crystal & symmetry & functional & remark & magnetic moment [μ_B/atom] \\
\hline
Mo2TiSi & P42/mmc & r²SCAN & - & 0.00 \\
Au3YO6 & P-1 & r²SCAN & the magnetic order is undecided & 0.04 \\